DFT results

compound & space group & system & method & remark & result \\
\hline
AgCuNiSnTe4 & I-4 & - & MACE-MPA-0 (machine-learned potential) & - & ΔH$_f$ -0.14 eV atom⁻¹ \\
ordered In$_{0.5}$Al$_{0.5}$As$_{0.5}$Sb$_{0.5}$ & Pmm2, orthorhombic & - & HSE06 & - & unit-cell parameter a 4.317 Å; lattice parameter b 4.337 Å; lattice constant c 12.21 Å; D$_{calc}$ 4.917 g/cc; avg. NN distance r$_{NN}$ 2.619 Å \\
ordered ZnS$_{0.6}$Te$_{0.4}$ & C2, monoclinic & - & DD-r2SCANH+SOC & - & calculated bandgap energy 2.84 eV \\
cristobalite-type AlPO$_4$ & I$\bar{4}$, tetragonal & uniaxially strained by +1.5% along [100] & r²SCAN & - & strain energy E$_s$ 0.159 meV atom⁻¹; σ$_{uniaxial}$ (tensile > 0) 0.755 GPa \\
PdNi2Zn & P4/mmm & - & r²SCAN & - & D$_{calc}$ 9.775 g/cc; avg. NN distance r$_{NN}$ 2.551 Å; unit-cell parameter a 3.607 Å; lattice constant c 3.775 Å; mean distance d$_{avg}$ of the 12 nearest atoms from the Zn site 2.591 Å \\
ordered Ta$_3$Te$_{1.5}$S$_{0.5}$ & Amm2, orthorhombic & under uniaxial strain of -3% in the [010] direction, other dimensions fixed & rVV10 & - & frequency of the lowest Γ-point optical mode (negative values denote imaginary frequencies) 44.17 cm⁻¹ \\
ordered Ga$_{0.75}$Al$_{0.25}$P$_{0.75}$Sb$_{0.25}$ & Amm2, orthorhombic & - & GFN1-xTB (tight binding) & - & average volume per atom 23.4 Å³/atom \\
ZrNiCdAl & P-6m2 & on the lattice of ZrNiAuAl & HSEsol & - & calculated bandgap energy 0.00 eV \\
YCuZn & Cmcm, orthorhombic & - & HSE06 & - & density of states within about 0.2 eV of the Fermi energy 0.445 states/eV per atom \\
NbIr$_4$ & I4/m, tetragonal & - & HISS & - & calculated bandgap energy 0.00 eV \\
Ga$_3$Al$_2$N$_4$P & R3m, rhombohedral & biaxially strained by +0.5% in the (10$\bar{1}$0) plane & r²SCAN & without LO-TO splitting & maximum zone-center phonon frequency (no LO-TO splitting) 745 cm⁻¹ \\
BaCaBiPO$_6$ & R3, rhombohedral & - & MACE-MPA-0+D3(BJ) (machine-learned potential) & - & frequency of the lowest Γ-point optical mode (negative values denote imaginary frequencies) 124.3 cm⁻¹ \\